First-principles data

Compound	Space group	Case	Theory	Remark	Result
Ta3WC2N2	Cm	+2.4% biaxial strain in the (100) plane, other dimensions held	PBE	-	average nearest-neighbor distance 2.249 Å; minimum first-shell distance around C 2.228 Å; maximum first-shell C–neighbour separation r_max 2.299 Å
SrFe2TiO6	R3	-	rigid-ion Morse (force field)	-	G_VRH 75.61 GPa; isotropic Young's modulus in the Voigt–Reuss–Hill (VRH) scheme 197.1 GPa; elastic constant C11 295.3 GPa; elastic constant C12 130.4 GPa; elastic constant C13 99.47 GPa; elastic constant C33 263.4 GPa
Ba3BiNaO6	R-3c	uniaxial [1-100] strain of -2%	LDA	-	elastic strain energy 2.527 meV per atom; uniaxial stress σ (positive in tension) -2.305 GPa
AsGaInP	Pmn21	-	PBE	doubtful: the gap is so narrow that the bands may be inverted	harmonic average of the effective mass of holes over crystal directions 0.057 m0
LuTa3O9	P21/m	-1.5% biaxial strain in the (100) plane	PBEsol	-	V/N 11.9 Å³/atom
O4TiZr	P2/c	under biaxial strain of +2.4% in the (001) plane	PBEsol	-	maximum first-shell Zr–neighbour separation r_max 2.115 Å; ε_zz (z normal to the (001) plane) -3.205 %
CoNi2Pd3Si3	I-4m2	pressure: 3 GPa	AM05	-	DOS within ~0.2 eV of E_F 0.654 states/eV per atom
O5Ta2	Cmmm	under biaxial strain of -0.8% in the (001) plane	PBEsol	without LO-TO splitting	maximum zone-center phonon frequency (no LO-TO splitting) 885 cm^-1
C6PbSi5	P3m1	-	PET-MAD-S 1.6 (machine-learned potential)	without LO-TO splitting	maximum zone-center phonon frequency (no LO-TO splitting) 902 cm^-1
Cd2MgS4Sn	P3m1	-	r2SCAN	-	theoretical direct band gap 1.542 eV
S8Sn2TiZr	-	nanosheet	r2SCAN	-	CBM depth below vacuum 5.75 eV
SnGeTe2	Cm	-	LDA	-	theoretical direct band gap 0.163 eV
La2O2Sc	I4/mmm	-	r²SCAN+rVV10	doubtful: it includes the strain energy of another functional's geometry	formation energy per atom -2.23 eV/atom
Cd2STe	P3m1	-	r2SCAN	-	elastic constant C33 80.19 GPa; elastic constant C44 12.51 GPa; Poisson's ratio (Hill) 0.358; longitudinal acoustic velocity (polycrystalline average) 3.575 km s⁻¹; transverse acoustic velocity v_T in polycrystalline form 1.682 km s⁻¹; θ_D^el 181.0 K
F2HfO	P4/mmm	pressure: 3 GPa	LDA	-	theoretical bandgap 3.48 eV
CdO2Zn	Cmmm	-	PBE	-	K_0 101 GPa